Calculated properties

A Se_O center in β-gallium sesquioxide in C2/m, monoclinic (charge +1, spin 1/2, on the O site with 3 Ga at a mean 1.91 Å, about C1 symmetry, nucleus: Ga with 3 O at 1.81 to 1.83 Å and 1 Se at 2.32 Å, 2.32 Å from the atom with the most spin) was studied in PBEsol on HSE06 geometries (remark: this charge is never the stable one; the isotropic part lacks core polarization), where its isotropic hyperfine parameter a(⁶⁹Ga) equals -32.8 MHz and its b(⁶⁹Ga) (axial hf term, A∥ = a + 2b) equals -0.97 MHz.